First-principles data

r2SCAN+rVV10 run on Cu/Cu(111), single adatom at an A-type step with alternating Cu and In edge atoms (remark: the adatom is metastable, as it's lower once it enters or rearranges the surface; the added element's arrangement is assumed) finished: nearest-neighbor Cu distance at the step foot = 2.36 Å, QTAIM charge at the foot of the step = -0.02 e, absolute Hirshfeld spin moment at the foot of the step = 0.00 μ_B
r2SCAN+rVV10 run on a single Cu adatom on one layer of pseudomorphic Cu on Mo(110) (remark: it's partly embedded in the top layer; the added element's arrangement is assumed) finished: shortest distance to an Cu atom at the most stable adsorption site = 2.28 Å, zad − z_top(clean) at the lowest-energy site = 0.77 Å, atoms-in-molecules (AIM) charge at the lowest-energy site = -0.15 e, abs(μ_spin) on the adatom (Hirshfeld, lowest site) = 0.00 μ_B